Simulation summary

Compound  Space group  System  Functional  Remark  DOS within ~0.2 eV of E_F [states/eV per atom]
tetragonal LaCo2Ge2(1 0 0) surface  No. 139  6.0 Å thick layer  DFT-LDA  -  0.923
α-MoSi2(0 0 1) surface  No. 139  7.9 Å thick layer  DFT-LDA  -  0.539
rhombohedral W6Mo(11-20) surface  No. 148  6.0 Å thick layer  MS2  -  1.044
orthorhombic Fe2GaN3(0 1 0) surface  No. 44  18.9 Å thick layer  RPBE  doubtful  0.550